DFT results

* SiO₂ (amorphous, surface OH: 4.1 nm⁻²), band of the bend of OH bonded to Si (mixed with the motion of the slab's own bonds; Si-O stretch of OH bonded to Si; the 2nd highest in wavenumber of 3 such; one mode per cell) at the reacting site before the step O-H* + Hf(NEtMe)4 → O-Hf(NEtMe)3* + HNEtMe, 1.5 nm² cell: PBEsol (remark: not checked against measurements; one small patch, and a learned potential made the glass; less sure, as it couples to atoms that were held) out-of-plane IR intensity per cell 55 km/mol
* clean, 2×1-reconstructed (001) face of silicon, band of the bend of SnH bonded to three Si (2 modes per cell) at the reacting site after the step GeH4(g) → GeH3* + H* (at the two atoms of one dimer (bare Si and bare Sn)), 2.4 nm² cell: PBEsol (remark: not checked against measurements; the product may have lower forms) out-of-plane IR intensity per cell 0.5 km/mol
* β-Si₃N₄(0001) with 6.0 NH₂/nm² and 6.0 NH/nm², band of the rock of CH3 bonded to N (mixed with the N-C stretch of CH2 bonded to C and N; rock of CH3 bonded to C; the higher in wavenumber of 2 such; one mode per cell) at the reacting site after the step N-Hf(NH2)(NEtMe)2* + NH3 → N-Hf(NH2)2(NEtMe)* + HNEtMe (earlier: Hf(NEtMe)4 binds at N-H and loses NEtMe as HNEtMe, then NH3 replaces the grafted group's NEtMe with NH2, releasing HNEtMe), 1.5 nm² cell: PBEsol (remark: not checked against measurements; the product may have lower forms; rough, from few k-points) in-plane IR intensity per cell (x + y) 100 km/mol
* InGaZnO₄ (amorphous, surface OH: 6.9 nm⁻²), band of the bend of OH bonded to Ga (the higher in wavenumber of 2 such; one mode per cell) at the reacting site after the step O-GaMe2* + H2O → O-GaMe(OH)* + CH4 (earlier: GaMe3 binds at O-H and loses Me as CH4), 1.2 nm² cell: PBEsol (remark: not checked against measurements; one small patch, and a learned potential made the glass; the product may have lower forms; rough, from few k-points) in-plane IR intensity per cell (x + y) 200 km/mol